DFT results

Task: estimate the RPBE//rev-vdW-DF2 result for the surface reaction cyclo[CH2CH2CH2CH2CH2CH2CH2CH](ads) → cyclo[CH2CH2CH2CH2CH2CH2CHCH](ads) + H(ads) on Ir(100).
Answer: forward barrier E_a,fwd, referenced to the adsorbed reactant 0.31 eV

Q: What does r2SCAN+rVV10//rev-vdW-DF2 give for the reaction Rh(acac)(cod)* → Rh(cyclo[CH2CH2CHCHCH2CHCHCH])(acac)* + H* on Rh(211) precovered with 1.1 acac per nm² (1.78 nm² cell, acac: acetylacetonate, cod: 1,5-cyclooctadiene) (remark: the same calculation in rev-vdW-DF2 missed its lab check on clean surfaces' barriers; the slab's lower magnetic state isn't used)?
A: The forward barrier E_a,fwd, referenced to the adsorbed reactant is 0.46 eV and the transition-state energy referenced to the vapor-phase reactant is -3.74 eV.